## bare Ru(0001) surface, reaction Ru(EtCp)2 → C14H17Ru* + H* (by C-H scission; Ru(EtCp)2 = bis(ethylcyclopentadienyl)ruthenium) at a full inhibitor layer of butanal (bound by butanal → C4H7O* + ½ H2; 3.8 per nm²), cell footprint 1.57 nm²
r2SCAN+rVV10 results
remark: the inhibitors move aside, over an unknown barrier
atoms-in-molecules (AIM) charge of the reacting Ru atom at the transition state: 0.12 e
atoms-in-molecules (AIM) charge of the reacting C atom at the transition state: -0.17 e
atoms-in-molecules (AIM) charge of the reacting H atom at the transition state: -0.08 e